crystal; symmetry; system; functional; remark; result
interstitially incorporated O close to where the SiO2 film meets the 4H-SiC(11-20) substrate; -; 1.4 Å into the 4H-SiC from interface 1, bonded to 2 Si at charge +2, bonded to 3 Si at charge -2; r2SCAN meta-GGA; "one site in one model; one charge is only metastable; includes a wider rearrangement of the stack; its rebonding leaves an atom further out short of a bond; the defect moves or rebonds away from this site; the same calculation in HSE06 missed its lab check"; ε(+2/+1) − E_VBM, 4H-SiC -0.33 eV
tetragonal MgZnSe2 (magnesium zinc selenide); #115; phosphorus dopant on a magnesium site, ordered alloy; HSE06 hybrid DFT; -; "zero-phonon line (ZPL) for hole capture at q = 0 1.80 eV; structural relaxation energy after a defect of charge 0 captures a hole 0.90 eV; mean energy of the phonons coupled to hole capture by a centre of charge 0 15 meV; Huang–Rhys factor (lower bound) for hole capture in the 0 charge state 59.7; classical barrier ΔE_b for non-radiative hole capture in the 0 charge state 0.23 eV; emission peak energy for radiative hole capture in charge state 0 0.90 eV"